Gd6IrO12 in R-3 | r2SCAN meta-GGA | volume per atom: 14.1 Å³/atom
W2AlSi3 in P4mm | r2SCAN meta-GGA | formation enthalpy: -0.27 eV/atom